Simulation summary

| Formula | Case | Method | Remark | Arrhenius activation energy of the reaction from the adsorbed state (250 °C) [eV] | Log10 of the prefactor of the reaction from the adsorbed state in s⁻¹ (250 °C) | Log10 of the rate constant of the reaction from the adsorbed state in s⁻¹ (250 °C) |
|---|---|---|---|---|---|---|
| clean (111) facet of Cu | reaction RuO4 → RuO3* + O* at a full inhibitor layer of aniline (bound by aniline → C6H6N* + ½ H2; 5.4 per nm²), less one molecule per cell,, 1.48 nm² cell, gas at 10 Pa | transition-state theory on r²SCAN+rVV10 | not checked against measurements; from a constrained structure, not a true saddle; the adsorbed precursor is ionized, so this holds only at about one per cell; the rate leaves out the wait in a deeper state, so may be far too fast; the top may be a constrained point on the way into the layer; with estimated vibrations | 0.91 | 12.1 | 3.3 |